Compound & Symmetry & Functional & Theoretical direct gap Eg^dir [eV] \\
\hline
Ge2I3Br & R-3m & HSE06 & 2.47 \\
PdRb₂H₄ & I4/mmm & HSE06 & 3.86 \\